DFT results

When an arsenic interstitial defect in IGZO in R3m (modeled as ordered, q = +3 defects at 1E20/cm³, no phonon scattering by electrons or holes) is calculated with PBEsol (partly with r2SCAN force constants) + T-matrix and Boltzmann transport (remark: the same calculation in r2SCAN missed its lab check on dopants that give free carriers; the defect's scattering is probably a little low; the real, disordered material conducts heat much less well; rough, as an atom is too loosely held to be harmonic), the average phonon-defect scattering rate at 0.5 THz due to force-constant changes only is 0.65 ns⁻¹, the average phonon-defect scattering rate at 1 THz due to force-constant changes only is 130 ns⁻¹, the average phonon-defect scattering rate at 1.5 THz due to force-constant changes only is 62 ns⁻¹, the average phonon-defect scattering rate at 2 THz due to force-constant changes only is 120 ns⁻¹, the average phonon-defect scattering rate at 3 THz due to force-constant changes only is 150 ns⁻¹ and the average phonon-defect scattering rate at 4 THz due to force-constant changes only is 140 ns⁻¹.
When rhodium at a substitutional site in elemental silicon (charge state q = 0, spin S = 1/2, defect density 1×10²⁰ cm⁻³) is calculated with PBEsol (partly with r2SCAN force constants) + T-matrix and Boltzmann transport (remark: the same calculation in r2SCAN missed its lab check; leaves out scattering by the defect's spin or reorientation; rough, as its electronic state depends on the k-points), the average phonon-defect scattering rate at 1 THz due to force-constant changes only is 2.4 ns⁻¹, the average phonon-defect scattering rate at 1.5 THz due to force-constant changes only is 27 ns⁻¹, the average phonon-defect scattering rate at 2 THz due to force-constant changes only is 400 ns⁻¹, the average phonon-defect scattering rate at 3 THz due to force-constant changes only is 86 ns⁻¹, the average phonon-defect scattering rate at 4 THz due to force-constant changes only is 95 ns⁻¹ and the average phonon-defect scattering rate at 6 THz due to force-constant changes only is 94 ns⁻¹.